Within DD-RSH-CAM with spin-orbit coupling, Ag2MgSiS4 [I-42m] is found to have a calculated DD-RSH-CAM E_g(min. direct) − E_g(fundamental) of 0.11 eV. Be₄SSe₃ [#115] was studied in DD-RSH-CAM with spin-orbit coupling, where its calculated DD-RSH-CAM E_g(min. direct) − E_g(fundamental) equals 0.09 eV.